crystal & symmetry & case & method & remark & result \\
\hline
a free-standing (111) film of 5 cation layers cut from monoclinic (P21/c) HfO2 & - & with 6 H2O taken up on each face per 49 Å² cell & PBEsol on r2SCAN+rVV10 geometries & not checked against measurements & E − E_ref (ref.: bulk monoclinic P21/c with isolated H2O at 0 K) -225.5 meV per cation \\
amorphous MoO3, OH coverage 4.1 nm⁻² (native MoOx model) & - & reaction Ru(tmm)(CO)3 → Ru(tmm)(CO)2* + CO (Ru(tmm)(CO)3 = tricarbonyl(trimethylenemethane)ruthenium) at a full inhibitor layer of 3-hexyne (bound by hexyne + H* → C6H11*; 2.7 per nm²), 1.46 nm² cell, gas at 10 Pa & transition-state theory on rev-vdW-DF2//r2SCAN+rVV10 & not checked against measurements; an unconfirmed saddle; one patch of a glass that a learned potential made; with estimated vibrations & activation energy for reaction out of the adsorbed state from the Arrhenius equation at 250 °C 1.98 eV; log10 of the rate constant from the adsorbed state in s⁻¹ at 250 °C -5.6; lg(k_rev/s⁻¹), T = 250 °C 10.6; log10 of the reactive sticking probability at 250 °C -19.7 \\
C & Fd-3m & interstitial B, neutral, 1 unpaired electron, 1e20 defects/cm³ & HSE06 (partly with r2SCAN force constants) + T-matrix and Boltzmann transport & the same calculation in r2SCAN missed its lab check; leaves out scattering by the defect's spin or reorientation; from a small supercell, whose images affect the defect strongly & lattice thermal conductivity κL at 300 K with the defect modeled as a massless force-constant perturbation 715 W m⁻¹ K⁻¹ \\
the gas-phase dissociation Ni(CO)3(SMe2) → Ni(CO)3 + Me2S & - & - & ωB97M-V//ωB97X-D3(BJ) & not checked against measurements & BDE(0 K) 0.74 eV \\
amorphous form of In2O3 & - & O atom (bonded to 3 In; 3.79 Å from the defect) at interstitial H (charge -1; as a hydroxyl; nearest metals In at 2.9 Å, In at 2.9 Å, In at 2.9 Å, In at 3.0 Å and In at 3.0 Å) & HSE06 on r2SCAN geometries & such values missed their lab check; a learned potential made the glass; it may ionize in a larger cell; metals trap two of the electrons, and in HSE06 such forms are almost never as stable as charge +1; includes a lasting rearrangement of the glass & NQCC C_Q for ¹⁷O -5.09 MHz \\
bulk HfF4 & C2/c & etch reaction HfF4(s) + 3 Hhfac(g) → HfF(hfac)3(g) + 3 HF(g) & r2SCAN+rVV10 & - & net reaction energy per atom removed 2.12 eV \\
hydroxylated (-111) surface of monoclinic ZrO2 with 4.5 bridging OH groups per nm² & - & C atom (in C5H9O2; bonded to 2 O and C) of reacted tBuCOOH (split into C5H9O2 (on Zr) and H (on O)), coverage 0.75 per nm² & r2SCAN+rVV10 & other products may be lower & d_min(C–O) 1.26 Å; longest C-O bond distance 1.27 Å; r(C-C) 1.52 Å; height h above the top non-H atom of the adsorbate-free slab 1.1 Å \\
a-In–Ga–Zn–O with cation ratio In:Ga:Zn = 3:1:2 & - & Ga atom (bonded to 4 O; 2.81 Å from the defect) at an O vacancy holding one H (charge +1; as H on metal; the missing O was bonded to 2 In, 1 Ga and 1 Zn; nearest metals Zn at 1.8 Å, In at 2.0 Å, In at 2.1 Å, Ga at 2.8 Å and Ga at 3.5 Å) & HSE06 on r2SCAN geometries & such values missed their lab check; a learned potential made the glass; the sign means little, as η is near 1 & ⁷¹Ga C_Q -14.4 MHz \\
the aqueous cleavage of the P-O bond of [P(O)(OH)2-OP(O)2(OH)]⁻ by water & - & 3 further explicit waters, in pure water, an alternative to the lowest path found, dissociative path & PBE0-D3(BJ)/SMD//B3LYP-D4 & this method missed its lab check; rough, as a constrained structure stands in for a saddle & activation free energy at 25 °C (largest rise from the reactants or any earlier minimum) 123.8 kJ mol⁻¹ \\
clean Si(001)-2×1, with its top layer of Sb & - & neutral Al atom on Si's site, 2.36 nm² cell & r2SCAN+rVV10 & - & avg. Al-host bond length (Al in atomic layer 2) 2.57 Å; mean length of the Al atom's bonds to the host (in the third atomic layer (between the dimer rows)) 2.46 Å; mean length of the Al atom's bonds to the host (in the fourth atomic layer (between the dimer rows)) 2.45 Å; mean length of the Al atom's bonds to the host (in the fourth atomic layer (under a dimer row)) 2.41 Å; mean Al-host bond distance (Al in the 6th atomic layer) 2.42 Å; mean length of the Al atom's bonds to the host (in the ninth atomic layer) 2.42 Å \\
wurtzite AlN containing 50 at.% indium relative to total cations & - & stress-free, one quasi-random Al24In24N48 cell & r2SCAN & the same calculation in r2SCAN+rVV10 missed its lab check & high-frequency dielectric constant perpendicular to the c axis 5.49; optical dielectric constant along the c-axis 5.73 \\
AlN(0001) with 75% of the surface Al atoms bearing NH2 and 25% bearing NH3 & - & reaction N-H* + Hf(MeCp)2Me2 → N-Hf(MeCp)Me2* + MeCpH (Hf(MeCp)2Me2 = dimethylbis(methylcyclopentadienyl)hafnium), 1.00 nm² cell & r2SCAN+rVV10 & the polar slab has an unscreened field & length of the new Hf-N bond in the product 2.34 Å \\
Si-doped, O-deficient polar orthorhombic Pca2_1 Hf0.5Zr0.5O2 with Si on 6.25% of cation sites and uncompensated vacancies on 3.12% of O sites & - & stress-free, one quasi-random Hf15Zr15Si2O62 cell, uniform polarization reversal with oxygen crossing the cation planes, through Pbcm & r2SCAN & not checked against measurements; the polar phase is strongly distorted & barrier height for polarization switching 199.3 meV per formula unit; energy difference between the reversed and initial states at fixed dopant positions 26.4 meV per formula unit; spontaneous polarisation along c, taken as half the switched charge 80.1 μC cm⁻² \\
clean (100) surface of TiN & - & bis(ethylcyclopentadienyl)ruthenium adsorbed on a full inhibitor layer of 3-hexyne (bound by hexyne → C6H9* + ½ H2; 2.8 per nm²), 1.78 nm² cell, gas at 10 Pa & transition-state theory on rev-vdW-DF2//r2SCAN+rVV10 & not checked against measurements; its electronic state is in doubt; with estimated vibrations & log10(equilibrium coverage) of the molecularly adsorbed species at 250 °C, as a fraction of sites and with reactions neglected -8.9 \\
α-cristobalite SiO2(101) with 4.9 NH2 per nm² & - & band of the symmetric C-H stretch of CH3 bonded to Si (3 modes per cell) at the reacting site after the step N-H* + SiMe3(NMe2) → N-SiMe3* + HNMe2, 1.6 nm² cell & r2SCAN+rVV10 & such values missed their lab check in r2SCAN+rVV10; one of several forms of this termination; the product may have lower forms & ω_harm (intensity-weighted mean) 3009 cm⁻¹; anharmonic frequency (Morse estimate) 2881 cm⁻¹; harmonic wavenumber after deuteration (H → D) 2161 cm⁻¹ \\
amorphous Al2O3 with 7.2 OH per 100 Å² of surface & - & reaction O-H* + AsH3 → O-AsH2* + H2, 1.11 nm² cell, gas at 10 Pa & transition-state theory on HSE06-D3(BJ)//r2SCAN+rVV10 & not checked against measurements; a product has no bond to the surface, and might desorb; includes a surface proton's move; one patch of a glass that a learned potential made; the slab has a lower form & log10 of the rate coefficient for desorption of the gaseous product in s⁻¹ at 250 °C 12.8 \\
amorphous In-Ga oxide (In:Ga = 2:1) & - & O atom (bonded to 3 In and 1 Ga; 3.69 Å from the defect) at an O vacancy holding two H (charge +2; as one H on metal and a hydroxyl; the missing O was bonded to 4 In; nearest metals In at 2.1 Å, In at 2.2 Å, In at 2.3 Å, In at 2.6 Å and In at 3.6 Å) & r2SCAN & such values missed their lab check; a learned potential made the glass & NQCC C_Q for ¹⁷O -1.61 MHz; η (EFG) 0.26 \\
Mo(110), with half a layer of O in threefold hollows (2×1) & - & surface Mo atom (bonded to O and 10 Mo, and to 2 C of the adsorbate; 1.1 Å below the adsorbate-free surface's top heavy atom) beside intact adsorbed C2H4, coverage 0.89 per nm² & r2SCAN ΔSCF on r2SCAN+rVV10 geometries & a bond of the surface opens & binding energy Eb of the molybdenum 3d5/2 level with respect to the Fermi energy after calibration to one experimental line 228.06 eV; Mo 3d5/2 core-level shift with respect to the substrate line 0.17 eV; Mo 3d5/2 BE shift from the substrate line (initial-state part only) 0.25 eV; ΔBE_final(Mo 3d5/2) vs. substrate peak -0.08 eV \\
Si & - & H in an interstitial position (H_{i}), in the lowest form on its migration path & PBEsol & the same calculation in r2SCAN missed its lab check & lowest diagonal component of the elastic dipole tensor in its principal axes, for charge state +1 and a Fermi level at the valence band edge (positive if it swells the crystal) 4.2 eV; middle of the three eigenvalues of the elastic dipole P, charge state q = +1, Fermi level pinned at the VBM, P > 0 for expansion 4.2 eV; largest principal value of the elastic dipole tensor in charge state +1 with the Fermi level at the VBM (positive for lattice expansion) 8.4 eV \\
amorphous SiBCN with 8 at.% H (Si28B24N54C8H10 model) & - & reaction B-C + NH3 → B-NH2 + H-C of one molecule with one B-C bond, at one 1.55 Å bond picked as typical, with the attacked B bonded to 2 N and 1 C, and the leaving C to 2 B and 2 Si at angles of 99°, 111° and 118° to the bond & PBE0-D3(BJ) on r2SCAN+rVV10 geometries & barely checked against measurements; the glass is a bond-switching model; this glass's gap and easiest reactions may be those of defects; probably about 0.2 eV too low, to judge by coupled cluster on molecules & reaction barrier measured from the free molecule and the empty glass 1.59 eV \\
uncovered (0001) face of ruthenium & - & O atom (bonded to H and C, and to Ru of the surface) of intact adsorbed iPrOH, coverage 0.99 per nm² & RPBE ΔSCF on r2SCAN+rVV10 geometries & not checked against measurements & core-level O 1s binding-energy shift (relative to O bonded to H and C in gaseous iPrOH, after adding the adsorbate-free surface's work function) -0.82 eV \\
LaIrSi3 & I4mm & r2SCAN structure & r2SCAN + spin-orbit coupling & - & resistivity–mean free path product for transport along a, constant-λ approximation 21.3 ×10⁻¹⁶ Ω m²; resistivity–mean free path product for transport along c, constant-λ approximation 18.9 ×10⁻¹⁶ Ω m²; ratio λ/⟨σ⟩ of mean free path to direction-averaged conductivity (constant λ) 20.5 ×10⁻¹⁶ Ω m² \\
ZnO, layered hexagonal, buckling suppressed by constraint, Mg dopant on 8.33% of cation sites & - & stress-free, one quasi-random Zn44Mg4O48 cell & PBEsol & not checked against measurements & energy difference from the wurtzite phase, E − E_wurtzite 105.7 meV per formula unit \\
splitting of chemisorbed SiF2I2 into adsorbed SiF2I and an iodine adatom on Si-terminated NbSi2(10-12) & - & - & harmonic transition-state theory on RPBE//rev-vdW-DF2 & the saddle is mainly another motion than the bond's breaking; the reactant is unbound in this method, so this means little & log10 of the rate constant of the forward reaction in s⁻¹ at 200 °C 9.9; log10 of the rate constant of the forward reaction in s⁻¹ at 300 °C 10.3; log10 of the rate constant of the forward reaction in s⁻¹ at 400 °C 10.7 \\
Cl-atom loss on electron ionization of gaseous SiFCl (products: SiF⁺ + Cl + 2 e⁻) & - & - & r2SCAN-D4//ωB97X-D3(BJ) & not checked against measurements & thermodynamic threshold energy at 0 K 12.22 eV \\
LuNi4B & P6/mmm & - & r2SCAN + spin-orbit coupling + Boltzmann transport & the same calculation in r2SCAN missed its lab check & a-axis phonon-limited resistivity at 295 K 27.3 μΩ-cm; ρc(295 K), phonon-limited 10.2 μΩ-cm; ρph,avg at 295 K (average over directions) 17.6 μΩ-cm \\
α-Si3N4 & - & Si-site B (B_{Si}), on the 6c site with 4 N neighbours at a mean 1.73 Å & r2SCAN & this charge state isn't settled & QTAIM charge of the B atom with the defect in the +1 charge state 2.28 e \\
W & Im-3m & substitutional Mn (W site) at the 1/2⟨111⟩ dislocation of screw character, Burgers vector 1/2⟨111⟩, line along ⟨111⟩, one defect per 8.2 Å of line & PBEsol & - & distance between Mn and its closest neighboring atom at the core 2.62 Å; Loewdin partial charge of the manganese atom at the dislocation core 0.41 e; local magnetic moment of Mn at the dislocation core (Hirshfeld partitioning) 1.85 Bohr magnetons; separation between the most favourable binding site and the centre of the dislocation core 1.5 Å; percentage excess in Voronoi volume at its preferred site in the pristine core 3.4 % \\
gaseous Ni(MeCp)F & - & name: fluoro(methylcyclopentadienyl)nickel & ωB97M-V without VV10//ωB97X-D3(BJ) & not checked against measurements & isotropic static electronic polarizability 12.9 Å3 \\
tetragonal (P42/nmc) HfO2 with Gd on 6.25% of the cation sites and Nb on 6.25% of the cation sites & - & stress-free, one quasi-random Hf28Gd2Nb2O64 cell & r2SCAN & not checked against measurements; the tetragonal cell is distorted, and is tetragonal only on average & mean optical dielectric constant 4.78 \\
amorphous InGaZnO4 with 6.9×10¹⁴ OH/cm² & - & reaction O-SiH2I* + H2O → O-SiH2(OH)* + HI (co-reactant's ligand exchange; following O-H* + SiH2I2 → O-SiH2I* + HI; the grafted Si is bonded to one O of the surface), 1.16 nm² cell & transition-state theory on HSE06-D3(BJ)//r2SCAN+rVV10 & r2SCAN+rVV10 missed its lab check on barriers; a higher saddle may lie on the way; a lower path may exist; one patch of a glass that a learned potential made; the products lie above the transition state & log10 of the rate constant in s⁻¹ from an intermediate at 400 °C 6.6 \\
interstitial B at the (112)[1-10] symmetric tilt grain boundary in C11b WSi2 & - & one solute atom per 0.82 nm² & PBEsol & not checked against measurements & effect of solute on work of separation, per solute atom, Rice-Wang (positive = cohesion-enhancing, negative = embrittling), ground-state solute site on either fracture surface -0.49 eV \\